First-principles data

crystal & symmetry & system & method & remark & result \\
\hline
MoZnN2 & P6_3mc & - & r²SCAN & - & density 7.52 g/cm³; energy above competing phases 15 meV/atom; cohesive energy 4.59 eV/atom \\
NiAl2S4 & P-3m1 & - & r²SCAN+rVV10 & - & density 2.96 g/cm³; energy above competing phases 15 meV/atom; cohesive energy 4.56 eV/atom \\
Sc2GeSe & P4/nmm & (0 0 1)-oriented surface & r²SCAN & - & surface energy 0.39 J/m² \\
Nb2Zr2C3As & R-3m & - & r²SCAN & - & net moment 0.00 μB per atom \\
Cs6OTe & P21/m & - & r²SCAN+rVV10 & the magnetic order is undecided & net moment 0.09 μB per atom \\
Cu13O7 & P2/c & - & r²SCAN+U+rVV10 & - & density 6.19 g/cm³; energy above competing phases 19 meV/atom; states at Fermi level 0.02 per eV per atom \\
ReSm2BC & Pnma & (0 1 0)-oriented surface & r²SCAN & - & surface energy 1.33 J/m² \\
Cu2BiTbO2S2 & P4mm & (1 0 1)-oriented surface & r²SCAN & may be polar & surface energy 0.82 J/m² \\
Ta15RuBa8O48 & P312 & - & PBE0 & - & calculated band gap 3.98 eV \\
FeYGe2O7 & P2_1/c & - & r²SCAN+U & - & largest atomic moment 3.92 μB; magnetisation 0.00 T; lead of parallel spins over the best other order -5 meV per magnetic atom \\
SnAuPt4CoCa & P4/mmm & (1 1 2)-oriented surface & r²SCAN & on (112), O next to Ca, H to Pt & barrier to splitting adsorbed H2O in r2SCAN 0.77 eV; transition-state energy for splitting H2O in r2SCAN -0.08 eV \\
Hf2Sc5KSe12 & C2/m & - & r²SCAN+rVV10 & - & density 4.86 g/cm³; energy above competing phases 5 meV/atom; cohesive energy 5.22 eV/atom \\
Pd6Cs3Se8 & Amm2 & - & r²SCAN & - & shear modulus 7 GPa; Young's modulus 17 GPa \\
In4Bi2S9 & P2_1/m & - & HSE06+D3 & - & calculated least direct gap 2.62 eV; density 5.76 g/cm³; energy above competing phases 0 meV/atom \\
Y2Ge5 & Pmmn & (1 1 2)-oriented surface & PET-MAD, on structures that it relaxed and DFT didn't & on (112), O next to Y, H to Ge and Y & barrier to splitting adsorbed H2O by a learned potential, which relaxed the structures 0.45 eV; transition-state energy for splitting H2O by a learned potential, which relaxed the structures -0.62 eV \\
Al4Au8Ca & I4/mmm & hydrogen at an interstitial site (H_i) & r²SCAN & - & binding energy of one added H atom -0.72 eV; volume that one added H atom takes up 3.0 Å³; change of the cell's net moment with one H atom added 0.00 μB \\